Formula & Space group & Case & Functional & ΔE$_{c}$ vs rutile TiO$_{2}$ (HSE06, most stable face) [eV] & HSE06 hole injection barrier from rutile TiO$_{2}$ [eV] & min(CBO, VBO) with respect to rutile TiO$_{2}$ (HSE06) [eV] \\
\hline
(110) Be1 Se4 Zn3 surface & I$\bar{4}$2m, #121 & against: TiO2 & band alignment (HSE06, as a correction to r2SCAN+rVV10) & 1.75 & -2.01 & -2.01 \\